First-principles data

| formula | case | theory | remark | binding energy of F relative to interstitial F at 3.8 Å into the amorphous SiO₂, positive for bound, EF at the a-InGaZnO₄ VBM [eV] |
|---|---|---|---|---|
| missing O atom with F added, near the boundary of amorphous SiO₂ on amorphous InGaZnO₄ | in the amorphous InGaZnO₄, 0.7 Å away from interface 2 | r2SCAN meta-GGA | one site in one model; a lower structure may be missing; includes a wider rearrangement of the stack; not checked against measurements | 2.22 |